Calculated properties

compound & symmetry & case & method & distance from the Mg atom to its nearest neighbour, As (charge 0) [Å] & displacement of the Mg atom from the lattice site (charge 0) [Å] \\
\hline
Al4Sb3As & #215 & Mg atom occupying an Al lattice site, ordered alloy & HSE06 & 2.56 & 0.14 \\